{"formula": "orthorhombic Ga3HfRu4", "sg": "Pmmm, #47", "xc": "r2SCAN", "absorptive part of the interband relative permittivity at 3 eV": 16, "absorptive part of the interband relative permittivity at 5 eV": 11}
{"formula": "tetragonal GeNb4Ni", "sg": "P4/mcc, #124", "xc": "r2SCAN", "reflectivity for light of wavelength 450 nm [%]": 53, "reflectivity for light of wavelength 550 nm [%]": 57, "reflectivity for light of wavelength 633 nm [%]": 60, "reflectivity for light of wavelength 650 nm [%]": 60}
{"formula": "tetragonal AgCaCuGe2", "sg": "I-4m2, #119", "xc": "r2SCAN", "shear modulus μ [GPa]": 36.5, "modulus of elasticity in tension [GPa]": 95.0, "Poisson ratio (ν)": 0.30, "density ρ [g cm⁻³]": 6.28, "bulk modulus [GPa]": 79.0, "elastic anisotropy (universal index)": 0.30}
{"formula": "monoclinic Cs4CmO4", "sg": "C2/m, #12", "xc": "r²SCAN+rVV10", "m_h* (∥ b) [m_e]": 2.8, "hole effective mass along a [m_e]": 19}
{"formula": "Na3AgCl4", "sg": "I4/mmm", "xc": "r2SCAN", "Ag 4d orbital occupancy per atom": 9.9, "DOS-weighted average of E − E_VBM over occupied Ag 4d states [eV]": -2.11, "Cl 3p orbital occupancy per atom": 5.7, "DOS-weighted average of E − E_VBM over occupied Cl 3p states [eV]": -2.92}
{"formula": "rhombohedral PPt3Te4Y8", "sg": "R-3m, #166", "xc": "r²SCAN+rVV10", "CIE L*": 59, "CIELAB a*": -4, "CIE b*": -13, "chroma C*": 13}
{"formula": "hexagonal InSe2V", "sg": "P-6m2, #187", "xc": "HSE06", "calculated bandgap [eV]": 0.00}
{"formula": "tetragonal NbNi2V", "sg": "P4/mmm, #123", "xc": "r2SCAN", "E_f [eV/atom]": -0.14}